First-principles data

1. hydroxylated α-Al₂O₃(0001) (15.3 bridging OH/nm²), band of the umbrella of CH3 bonded to Si (3 modes per cell) at the reacting site before the step O-SiMe3* + AlMe3 → O-AlMe2* + SiMe4 (earlier: SiMe3(NMe2) binds at O-H and loses NMe2 as HNMe2), 1.4 nm² cell: r²SCAN+rVV10 (remark: such values missed their lab check in r2SCAN+rVV10) intensity-weighted centroid of the harmonic frequencies 1245 cm⁻¹, harmonic wavenumber ν̃ of the deuterated analogue (D instead of H) 992 cm⁻¹
2. amorphous HfSiO4, reaction Hf-O + H2S → Hf-SH + H-O of one molecule with one Hf-O bond, at one 2.06 Å bond picked as typical, with the attacked Hf bonded to 6 O, and the leaving O to 3 Hf at angles of 111° and 115° to the bond, before the molecule comes: r²SCAN+rVV10 (remark: a learned potential made the glass) atoms-in-molecules (AIM) charge on the Hf undergoing attack 2.65 e, net atomic charge of the leaving O from Bader analysis -1.28 e
3. a-InGaZnO (In:Ga:Zn = 2:1:1), H atom (neighbours Ga at 1.63 Å (which has 3 O), In at 2.14 Å (5 O); nearest O at 2.59 and 2.60 Å) at an O vacancy holding one H (charge +1; as H on metal; the missing O was bonded to 1 In and 2 Ga; nearest metals Ga at 1.7 Å, Ga at 2.2 Å, In at 2.3 Å, In at 3.0 Å and Zn at 3.4 Å): r²SCAN (remark: such values missed their lab check, which had only other elements; a learned potential made the glass) quadrupolar coupling C_Q(²H) 0.073 MHz, quadrupole asymmetry parameter η 0.17
4. clean m-HfO₂(1̄11), etch step *HfF + HF(g) → *HfF-F + H (on 1 O), where F is shared with Hf (HF splitting its H-F bond; once the site has reacted with 1 HF), 1.31 nm² cell: r²SCAN+rVV10 (remark: the saddle covers only a later part of the step) Bader charge of the reacting Hf atom in the activated complex 2.77 e, Bader charge of the reacting O atom in the activated complex -1.32 e, Bader charge of the reacting F atom in the activated complex -0.78 e, Bader charge of the reacting H atom in the activated complex 0.63 e
5. clean Ge-terminated Si(001)-(2×1), neutral N atom on Si's site, 2.36 nm² cell: r²SCAN+rVV10 (remark: this method missed its lab check; includes a rearrangement of the surface) second-layer (first subsurface layer) segregation energy, referenced to the ninth layer, negative if favourable -1.02 eV, segregation energy from the ninth to the third atomic layer (between the dimer rows), negative if favourable -0.03 eV, segregation energy from the ninth to the third atomic layer (under a dimer row), negative if favourable -1.18 eV, segregation energy from the ninth to the fourth atomic layer (between the dimer rows), negative if favourable -0.08 eV, E(layer 4, under a dimer row) − E(layer 9) -1.31 eV, layer-9-to-layer-6 segregation energy, negative values favour segregation -0.05 eV
6. fluorinated monoclinic ZrO2(-111), with 18.0 F per nm², ligand transfer F* + TiCl4 → Cl* + TiFCl3, which hands Cl to a top Zr atom (originally bonded to 5 F and 3 O; already with 1 Cl in place of as many F), 1.33 nm² cell: HSE06-D3(BJ)//r²SCAN+rVV10 (remark: r2SCAN+rVV10 missed its lab check on barriers; the saddle may be that of another motion; the starting surface has a lower form; the surface is metastable, as it has a lower form) reaction barrier with respect to the adsorbed reactant 0.33 eV, transition state energy with respect to the separated reactants -0.35 eV, energy barrier of the back reaction from an intermediate 0.18 eV
7. Si–Ge bond oxidation reaction between SiH₂(OH)-GeH₃ (cluster representation of SiGe) and the aqueous H₂O₂/NH₃ system, 3 further explicit waters, etchant at 1 mol/L, its parts already together, multistep oxidation: LC-ωPBE-D3(BJ)/SMD//B3LYP-D4 (remark: this method missed its lab check) complexation free energy at 25 °C (reactant complex minus separated reactants) 18.5 kJ/mol, G(TS1) − G(separated reactants) for Si–O bond formation with H transfer at 25 °C 34.8 kJ/mol, ΔG(INT) vs. separated reactants (adduct, 25 °C) 23.2 kJ/mol, free energy of the second transition state (formation of the Ge-O bond, cleavage of the Si-Ge and O-O bonds and hydrogen transfer) with respect to the isolated reactants at 25 °C 65.4 kJ/mol, G(product complex) − G(separated reactants) at 25 °C -433.6 kJ/mol
8. amorphous In-Zn oxide (In:Zn = 1:1), O atom (of those within 4 Å) whose 1s level changes most at an O vacancy (charge +2): LAK with a full core hole on r²SCAN geometries (remark: such values missed their lab check; a learned potential made the glass; some sites aren't minima in HSE06; some sites include a lasting rearrangement of the glass) photon energy at which the O K-edge absorption cross-section rises to 0.25 Mb (mean of 32 sites, 1 eV broadening, calibrated on the experimental ZnO peak) 531.27 eV, 32-site minimum of the O K-shell photoabsorption threshold Eth (0.25 Mb crossing, 1 eV smearing, calibrated to the experimental ZnO peak position) 530.06 eV, highest O K-edge XAS onset energy among 32 sites (at a cross section of 0.25 Mb, broadened by 1 eV, aligned to the experimental ZnO peak) 532.11 eV, 1σ dispersion in the onset position of the oxygen K absorption edge over 32 sites 0.42 eV, mean O K-edge leading-edge position at 0.25 Mb for the 9 sites with 2 In and 2 Zn in the first coordination shell (1 eV broadening, calibrated to the experimental ZnO peak position) 531.38 eV, O K-edge onset for O bonded to 3 In (σ = 0.25 Mb, 1 eV broadening, calibrated to expt. ZnO peak, avg. of 4 sites) 530.95 eV
9. clean NiSi(010) surface (indexed in Pnma with b as the shortest axis), surface Ni atom (bonded to 6 Si, and to Ti of the adsorbate; 1.4 Å below the adsorbate-free surface's top heavy atom) beside intact adsorbed Ti(OMe)4, coverage 0.89 per nm²: r²SCAN+rVV10 (remark: the thin slab distorts; the surface is metastable, as it has a lower form; partly dissociated, with a bond stretched by over 18%) shortest Ni–Si bond 2.30 Å, longest Ni–Si bond length 2.51 Å, r(Ni_surf–Ti_ads) 3.23 Å
10. regular Ge-Ge bond with 2 added H in the interfacial region of GeO₂ on Ge(001), 1.1 Å into the Ge from interface 1: HSE (remark: one site in one model; a metastable level; the passivant doesn't stay bonded at the defect; its depth differs with its charge; this method missed its lab check) thermodynamic charge-state transition energy (+2/+1) from the top of the germanium valence band 0.43 eV
11. low-cristobalite SiO₂(101) (single-silanol coverage: 4.9 nm⁻²), loss peak (mostly the antisymmetric Si-O stretch of O bonded to two Si) in the infrared difference spectrum (after less before, reacting groups only, field normal to the surface, 20 cm-1 line width) of the step O-SiMe3* + Al2Me6 → O-Al2Me5* + SiMe4 (earlier: SiMe3(NMe2) binds at O-H and loses NMe2 as HNMe2), 1.6 nm² cell: r²SCAN+rVV10 (remark: such values missed their lab check in r2SCAN+rVV10; the product may have lower forms) harmonic vibrational frequency 1084 cm⁻¹
12. B4 zinc monoxide, Tc at the Zn position, net spin 2 μB at charge +3 and 1 μB at charge +2: HISS (remark: the spin is unsure) mass-weighted displacement ΔQ between charge states +3 and +2 2.06 amu^½ Å, largest atom displacement on changing charge state, +3/+2 0.09 Å
13. a-InGaZnO (In:Ga:Zn = 4:1:1), O atom (neighbours Zn at 1.98 Å (which has 4 O), In at 2.05 Å (6 O), In at 2.13 Å (5 O)), defect-free, quenched sample 5, 1 eV broadening, energy scale calibrated to ZnO's measured peak: r²SCAN with half a core hole (remark: such values missed their lab check; a learned potential made the glass) oxygen K-edge photoabsorption onset (defined by σ reaching 0.25 Mb) 531.19 eV, spectral centroid Ec of the oxygen K-edge absorption in the range 528 to 548 eV 538.49 eV, 1st peak energy in O K-XANES (of 3 peaks) 532.9 eV, O K-edge absorption peak energy (2nd of 3 peaks) 538.6 eV, position of the 3rd of 3 oxygen K-edge X-ray absorption peaks 541.9 eV
14. ordered AlSb₀.₅As₀.₅ (space group P4̄m2), S-on-As substitution (S_As), an ordered alloy, with the pure elements as reservoirs: rev-vdW-DF2 with HSE06 band edges (remark: not checked against measurements) E_form (EF at midgap) -0.47 eV, lowest-formation-energy charge state at midgap 1 e
15. ordered Ga₀.₇₅Al₀.₂₅P (space group P4̄3m), Be-on-Al substitution (Be_Al), an ordered alloy, in the growth that favours it most, with chemical potentials relative to the elements of -0.23 eV for Be and -1.01 eV for Al: r²SCAN with HSE06 band edges (remark: not checked against measurements) formation energy at the VBM for charge state +1 1.80 eV, formation energy at the VBM for charge state -1 1.08 eV, E_form (EF at midgap) -0.06 eV
16. reactant complex of the gas-phase ligand exchange AlH(CH3CH(CH3)O)(CH3) + AlH3 → AlH2(CH3CH(CH3)O) + AlH2(CH3), singlet: ωB97X-D3(BJ) interatomic distance R(Al-C) for the bond cleaved during the reaction 1.95 Å, Mayer bond order for the aluminum–carbon bond that undergoes cleavage in the reaction 1.11, interatomic distance R(Al-H) for the bond cleaved during the reaction 1.74 Å, Mayer bond order for the aluminum–hydrogen bond that undergoes cleavage in the reaction 0.49, Al-H internuclear distance for the bond formed in going from reactants to products 1.76 Å, Mayer bond order for the aluminum–hydrogen bond established in the course of the reaction 0.45
17. Mg1 O1 (space group Fm3̄m), Os-on-Mg substitution (Os_Mg), net spin 0 μB at charge 0 and 1 μB at charge -1: DD-r²SCAN (0/-1) acceptor level above the valence band 7.59 eV, (0/-1) acceptor level below the conduction band 1.03 eV
18. a single Hf adatom on bare θ-TaN(0001), ending in Ta: RPBE (remark: the same calculation in r2SCAN+rVV10 missed its lab check on metal adatoms) adsorption energy relative to the free atom (negative = bound) -5.500 eV
19. amorphous InGaO_x (In/Ga = 1/5), O atom (neighbours Ga at 1.82 Å (which has 4 O), Ga at 1.85 Å (4 O), Ga at 1.91 Å (4 O); 2.44 Å from the defect) at an O vacancy (charge +2; the missing O was bonded to 3 Ga; nearest metals Ga at 2.1 Å, Ga at 2.4 Å, Ga at 3.0 Å, Ga at 3.1 Å and Ga at 3.6 Å): HSE06 ΔSCF on r²SCAN geometries (remark: not checked against measurements; a learned potential made the glass; includes a lasting rearrangement of the glass; without the cell's charged background, about 0.2 eV higher per unit of positive charge) O 1s core-level binding energy shift relative to the O average in the defect-free film 0.87 eV
20. Si-I, Ni–Ga defect pair (Niᵢ–Ga_Si), charge 0, spin 1/2, about Cs symmetry, nucleus: Ga with 4 Si at 2.36 to 2.55 Å and 1 Ni at 2.37 Å, part of the defect, 2.37 Å from the atom with the most spin: HSE (remark: the isotropic part lacks core polarization) gallium-69 hyperfine parameter along the principal axis of weakest coupling -28.8 MHz, middle principal value of A(⁶⁹Ga) by magnitude -33.4 MHz, largest-magnitude principal value of the ⁶⁹Ga hyperfine tensor 72.1 MHz
21. the reaction NiCl2* → NiCl* + Cl* on Si-terminated NiSi2(111) precovered with 6.1 I per nm², 1.15 nm² cell: harmonic transition-state theory on optB88-vdW//rev-vdW-DF2 (remark: the same calculation in rev-vdW-DF2 missed its lab check on clean surfaces' barriers; any barrier to entering the layer is left out; further bonds break past the saddle) log10 γ (reaction probability per gas-phase collision with the surface, no blocking by the layer, 300 °C) 0.0
22. interstitial H in amorphous In-Sn-Zn oxide (In:Sn:Zn = 1:1:1), charge +1, as a hydroxyl whose O is bonded to Sn at 2.15 Å, In at 2.22 Å, In at 2.32 Å, with the next O 1.56 Å from H: r²SCAN (remark: a learned potential made the glass; this method's wavenumbers just missed their lab check) harmonic wavenumber of the O–H stretching mode 2707 cm⁻¹, O–H bond distance 1.016 Å, net charge on H by Bader partitioning 0.62 e
23. added boron atom in amorphous TiSi, mean over cells: r²SCAN (remark: not checked against measurements; the chain of hops may not join up in DFT; a learned potential made the glass) zero-point correction to the activation energy of diffusion -0.02 eV
24. an O vacancy with added 2 H near the interface of La-doped HfO2/SiO2 on Si(001), 0.2 Å into the amorphous HfO2 from interface 2, the first interface of SiO2 with HfO2: HISS (remark: one site in one model; includes a wider rearrangement of the stack; a lower structure may be missing; not checked against measurements) binding energy of 2 H relative to free atoms (positive = bound), in charge state +2 before and after 4.15 eV, binding energy vs. 2 free H atoms (bound if > 0), Fermi energy at the centre of the Si gap 4.15 eV, energy released on binding 2 free H atoms, EF = E_CBM of Si 4.56 eV